Cl-covered Ge(111) with one adatom bound to each topmost Ge, etch step (*Ge)3GeCl + H2O(g) + H2O(g) → (*Ge)3Ge(OH) + HCl(g) + H2O(g) (H2O replacing Cl, with a second H2O as the proton's relay), simulation cell of 1.25 nm²; r2SCAN+rVV10 (remark: its k-points omit Γ, so the gap may be too wide); lowest unoccupied level of the slab (after the step, with any gaseous product gone, relative to vacuum) -4.84 eV
H-covered Si(111) with one adatom bound to each topmost Si, etch step (*Si)GeCl3 → *SiCl + GeCl2(g) (GeCl2 leaving), simulation cell of 1.15 nm²; r2SCAN+rVV10 (remark: its k-points omit Γ, so the gap may be too wide); lowest unoccupied level of the slab (after the step, with any gaseous product gone, relative to vacuum) -3.83 eV
F-terminated α-cristobalite SiO2(101) (4.9 F nm⁻²), etch step (*O)SiF3 + H2O(g) → *OH + SiF3(OH)(g) (H2O breaking the last Si-O back bond; once the site has reacted with 2 HF), simulation cell of 1.63 nm²; HSE06-D3(BJ)//r2SCAN+rVV10; lowest unoccupied level of the slab (after the step, with any gaseous product gone, relative to vacuum) -1.84 eV
β-Si3N4(0001) with 6.0 × 10¹⁴ NH2/cm² and 6.0 × 10¹⁴ NH/cm², etch step (*N)2(*NH)Si(OCH3) + HF(g) + H2O(g) → (*N)2(*NH)SiF + CH3OH(g) + H2O(g) (HF replacing OCH3, with H2O as the proton's relay), simulation cell of 1.50 nm²; HSE06-D3(BJ)//r2SCAN+rVV10; lowest unoccupied level of the slab (after the step, with any gaseous product gone, relative to vacuum) -0.74 eV
H-terminated 4H-SiC(000-1), reaction SiH2Cl2(g) + H* → SiH2Cl* + HCl(g) (exchange with a surface group; the two bonds swap partners) at a surface C atom, in-plane supercell area of 0.98 nm²; HSE06-D3(BJ)//r2SCAN+rVV10 (remark: its k-points omit Γ, so the gap may be too wide); lowest unoccupied level of the slab (after the step, with any gaseous product gone, relative to vacuum) -1.43 eV
Si0.5Ge0.5(100)-(2×1), with one H on each dimer atom, etch step (*Ge)2(*GeH)Si(OH) + H2O(g) + H2O(g) → (*Ge)(*GeH)Si(OH)2 + *GeH + H2O(g) (H2O breaking the Si-Ge back bond, with a second H2O as the proton's relay), at the Si that starts bonded to O at 1.66, Ge at 2.39, Ge at 2.39 and Ge at 2.46 Å, whose 2.39 Å bond breaks, 1.22 nm² cell; HSE06-D3(BJ)//r2SCAN+rVV10 (remark: its k-points omit Γ, so the gap may be too wide; one random arrangement of the alloy); lowest unoccupied level of the slab (after the step, with any gaseous product gone, relative to vacuum) -3.03 eV